A substitutional beryllium atom (BeSi) in diamond cubic elemental silicon (No. 227) (-2 charge state, excluding phonon scattering by free carriers) was studied in PBEsol (partly with r²SCAN force constants) + T-matrix and Boltzmann transport (remark: the same calculation in r2SCAN missed its lab check on dopants that give free carriers), where its κL at 300 K with 1 × 10¹⁷ defects/cm³ equals 131 W m-1 K-1, its lattice component of the thermal conductivity at 300 K with 1 × 10¹⁸ defects per cm³ equals 131 W m-1 K-1, its lattice thermal conductivity at 300 K for a defect concentration of 1 × 10¹⁹ cm⁻³ equals 128 W m-1 K-1, its phononic thermal conductivity at 300 K with 1 × 10²⁰ defects per cubic centimeter equals 108 W m-1 K-1 and its κph (T = 300 K, n_def = 1 × 10²¹ cm⁻³) equals 58.1 W m-1 K-1.
A lithium interstitial (Li_{i}) in 4H-carborundum (4H host, orientation-averaged, 1×10²⁰ defects per cm³ in charge state +1, scattering by free electrons and holes omitted) was studied in HSE06 (partly with r²SCAN force constants) + T-matrix and Boltzmann transport (remark: the same calculation in r2SCAN missed its lab check on dopants that give free carriers; the defect's scattering is probably a little low), where its lattice thermal conductivity at 300 K with defect scattering from force-constant changes only (defect mass neglected) equals 388 W m-1 K-1.
Within HSE06 (partly with r²SCAN force constants) + T-matrix and Boltzmann transport, copper at the aluminum position (CuAl) in zinc blende aluminium arsenide ([defect] = 1×10²⁰ cm⁻³, q = -2, ignoring scattering from mobile carriers) (remark: the same calculation in r2SCAN missed its lab check on dopants that give free carriers) is found to have a lattice thermal conductivity at 300 K with defect scattering from the mass difference only of 68.7 W m-1 K-1.
Within r²SCAN + T-matrix and Boltzmann transport, lithium at the gallium position (LiGa) in wurtzite gallium(III) nitride (No. 186) (defects of charge -2, no scattering by free electrons or holes, mean over crystal directions) (remark: this method missed its lab check on dopants that give free carriers; the defect's scattering is probably a little low) is found to have a κL at 300 K with 1 × 10¹⁷ defects/cm³ of 240 W m-1 K-1, a lattice component of the thermal conductivity at 300 K with 1 × 10¹⁸ defects per cm³ of 237 W m-1 K-1, a lattice thermal conductivity at 300 K for a defect concentration of 1 × 10¹⁹ cm⁻³ of 214 W m-1 K-1, a phononic thermal conductivity at 300 K with 1 × 10²⁰ defects per cubic centimeter of 132 W m-1 K-1 and a κph (T = 300 K, n_def = 1 × 10²¹ cm⁻³) of 49.1 W m-1 K-1.